Simulation summary

Calculations on the gas-phase dissociation PH2(NH2) → PH(NH2) + H with r2SCAN-D4//ωB97X-D3(BJ) (remark: not checked against measurements; a structure keeps a stray imaginary mode) yield a D_0 of 3.02 eV.
With r2SCAN-D4//ωB97X-D3(BJ), we obtain for cleavage of the GeHI–H bond in gas-phase GeH$_2$I (remark: not checked against measurements) a D_0 of 2.06 eV.
Calculations on the gas-phase dissociation Ge(OH)(OtBu) → Ge(OtBu) + OH with r2SCAN-D4//ωB97X-D3(BJ) (remark: not checked against measurements) yield a D_0 of 4.42 eV.
With ωB97M-V//ωB97X-D3(BJ), we obtain for the gas-phase dissociation TiCl3I → TiCl2I + Cl (remark: not checked against measurements; unsure, as CCSD(T) disagrees) a D_0 of 3.61 eV.
With PBE0-D3(BJ)//ωB97X-D3(BJ), we obtain for the dissociation of gaseous Ni(CO)(N$_2$) into Ni(N$_2$) and CO (remark: not checked against measurements) a D_0 of 2.32 eV.
Calculations on the gas-phase dissociation GaEtCl2 → GaCl2 + C2H5 with PBE0-D3(BJ)//ωB97X-D3(BJ) (remark: not checked against measurements) yield a D_0 of 2.91 eV.
Calculations on the gas-phase dissociation AlCl2(OMe) → AlCl(OMe) + Cl with B2GP-PLYP-D3(BJ)//ωB97X-D3(BJ) (remark: not checked against measurements) yield a D_0 of 4.96 eV.
With PBE0-D3(BJ)//ωB97X-D3(BJ), we obtain for the dissociation of gaseous (LiCl)2 into its monomers (remark: not checked against measurements) a D_0 of 2.19 eV.
Calculations on the gas-phase dissociation Ni(EtCp)(OH) → Ni(OH) + EtCp with PBE0-D3(BJ)//ωB97X-D3(BJ) (remark: not checked against measurements) yield a D_0 of 3.44 eV.
Calculations on the gas-phase dissociation Cu(acac) → Cu + acac (acac: acetylacetonato) with PBE0-D3(BJ)//ωB97X-D3(BJ) (remark: not checked against measurements) yield a D_0 of 3.23 eV.
With ωB97M-V//ωB97X-D3(BJ), we obtain for the gas-phase dissociation ZnMe(CH2Ph) → Zn(CH2Ph) + CH3 (remark: not checked against measurements) a D_0 of 3.09 eV.
Calculations on cleavage of the W(CF$_3$)F$_4$–F bond in gas-phase W(CF$_3$)F$_5$ with r2SCAN-D4//ωB97X-D3(BJ) (remark: not checked against measurements) yield a D_0 of 4.75 eV.
Calculations on cleavage of the CF$_2$CFO–F bond in gas-phase CF$_3$COF (parent molecule: trifluoroacetyl fluoride) with ωB97M-V//ωB97X-D3(BJ) (remark: not checked against measurements) yield a D_0 of 4.92 eV.
With r2SCAN-D4//ωB97X-D3(BJ), we obtain for the gas-phase dissociation IrCp(CO)(NCMe) → IrCp(CO) + MeCN (NCMe: acetonitrile) (remark: not checked against measurements; a ground state's spin is unsure) a D_0 of 1.69 eV.
Calculations on the gas-phase dissociation ZnMe(SH) → Zn(SH) + CH3 with CCSD(T)//ωB97X-D3(BJ) (remark: not checked against measurements) yield a D_0 of 3.22 eV.
With PBE0-D3(BJ)//ωB97X-D3(BJ), we obtain for the dissociation of gaseous GeH(OH) into GeH and OH (remark: not checked against measurements) a D_0 of 4.16 eV.
Calculations on the gas-phase dissociation Al(OH)3 → Al(OH)2 + OH with CCSD(T)//ωB97X-D3(BJ) (remark: not checked against measurements) yield a D_0 of 5.56 eV.
Calculations on the gas-phase dissociation Ge(OH)(dmap) → Ge(OH) + dmap (dmap: 1-dimethylamino-2-propoxo) with PBE0-D3(BJ)//ωB97X-D3(BJ) (remark: not checked against measurements) yield a D_0 of 4.23 eV.
Calculations on the gas-phase dissociation ZrF4(py) → ZrF3(py) + F (py: pyridine) with r2SCAN-D4//ωB97X-D3(BJ) (remark: not checked against measurements) yield a D_0 of 6.35 eV.
Calculations on the gas-phase dissociation GeMe2(OMe) → GeMe2 + OCH3 with B2GP-PLYP-D3(BJ)//ωB97X-D3(BJ) (remark: not checked against measurements; a structure keeps a stray imaginary mode) yield a D_0 of 2.73 eV.
Calculations on the gas-phase dissociation SiMe3(OiPr) → SiMe3 + OiPr with ωB97M-V//ωB97X-D3(BJ) (remark: not checked against measurements) yield a D_0 of 5.16 eV.
Calculations on cleavage of the SOI$_2$–O bond in gas-phase SO$_2$I$_2$ with ωB97M-V//ωB97X-D3(BJ) (remark: not checked against measurements) yield a D_0 of 3.99 eV.
With PBE0-D3(BJ)//ωB97X-D3(BJ), we obtain for cleavage of the CH–H bond in gas-phase CH$_2$ (remark: not checked against measurements) a D_0 of 4.50 eV.
Calculations on the gas-phase dissociation Ir(EtCp)(cod) → Ir(cod) + EtCp (cod: 1,5-cyclooctadiene) with B2GP-PLYP-D3(BJ)//ωB97X-D3(BJ) (remark: not checked against measurements) yield a D_0 of 5.30 eV.
With CCSD(T)//ωB97X-D3(BJ), we obtain for the gas-phase dissociation SiH3CH2SiH2Me → SiH2Me + CH2SiH3 (parent molecule: 1,3-disilabutane) (remark: not checked against measurements) a D_0 of 3.79 eV.
Calculations on the gas-phase dissociation MgH(NHMe) → MgH + NHMe with B2GP-PLYP-D3(BJ)//ωB97X-D3(BJ) (remark: not checked against measurements) yield a D_0 of 3.19 eV.
Calculations on cleavage of the InFI–I bond in gas-phase InFI$_2$ with ωB97M-V//ωB97X-D3(BJ) (remark: not checked against measurements) yield a D_0 of 2.50 eV.
With PBE0-D3(BJ)//ωB97X-D3(BJ), we obtain for cleavage of the GeBr$_3$–F bond in gas-phase GeFBr$_3$ (remark: not checked against measurements) a D_0 of 4.75 eV.
With ωB97M-V//ωB97X-D3(BJ), we obtain for the gas-phase dissociation Ir(CO)(N2) → Ir(CO) + N2 (remark: not checked against measurements) a D_0 of 1.07 eV.
Calculations on the gas-phase dissociation RhMeCl → RhMe + Cl with ωB97M-V//ωB97X-D3(BJ) (remark: not checked against measurements; a ground state's spin is unsure) yield a D_0 of 3.35 eV.
Calculations on the gas-phase dissociation Pt(CO)2(CNMe) → Pt(CO)(CNMe) + CO (CNMe: methyl isocyanide) with B2GP-PLYP-D3(BJ)//ωB97X-D3(BJ) (remark: not checked against measurements) yield a D_0 of 0.87 eV.
Calculations on the gas-phase dissociation SnI2 → SnI + I with B2GP-PLYP-D3(BJ)//ωB97X-D3(BJ) (remark: not checked against measurements) yield a D_0 of 2.70 eV.